{"formula": "reaction RuO(PhEt)* → RuO* + PhEt* on Ru(10-11)", "case": "PhEt: ethylbenzene", "xc": "rev-vdW-DF2", "ruthenium-carbon distance in the activated complex (bond being broken) [Å]": 2.70, "imaginary frequency of the transition state (magnitude, rigid slab) [cm-1]": 88, "net Bader charge of the adsorbate at the transition state [e]": -1.02, "ZPE difference between transition state and initial state [eV]": 0.03}
{"formula": "reaction Ru(dmbd)(CO)* → Ru(CO)* + dmbd* on Ru/Si-terminated CsCl-type RuSi(110)", "case": "dmbd: 2,3-dimethylbutadiene", "xc": "rev-vdW-DF2", "ruthenium-carbon distance in the activated complex (bond being broken) [Å]": 2.97, "imaginary frequency of the transition state (magnitude, rigid slab) [cm-1]": 89, "net Bader charge of the adsorbate at the transition state [e]": -0.70, "ZPE difference between transition state and initial state [eV]": -0.09}
{"formula": "reaction Ru(chd)(CO)2* → Ru(chd)(CO)* + CO* on Al-terminated RuAl(100)", "case": "chd: 1,3-cyclohexadiene", "xc": "rev-vdW-DF2", "ruthenium-carbon distance in the activated complex (bond being broken) [Å]": 3.11, "imaginary frequency of the transition state (magnitude, rigid slab) [cm-1]": 102, "net Bader charge of the adsorbate at the transition state [e]": -2.85, "ZPE difference between transition state and initial state [eV]": -0.07}